Formula; Symmetry; System; Theory; Theoretical widest gap near the Fermi level [eV]; Theoretical gap between filled and empty levels [eV]; expt.
ordered Hf0.25Zr0.75O2; P-4m2; -; PBEsol0; 6.452; 6.452; -
ordered Mg0.375Zn0.625S; Pm; aluminum dopant on a zinc site (Al_Zn) (site 5 of 5), sublattice concentration 1/10; PBEsol; 2.218; 0.000; -
rutile TiO2; P42/mnm; -; PBE; 1.903; 1.903; band gap = 3.0 eV (rutile, bulk)
ordered Ge1.5Si1.5N4; P-6; oxygen dopant on a nitrogen site (O_N) (next to 2 Ge and 1 Si), sublattice concentration 1/16; PBE; 1.799; 0.000; -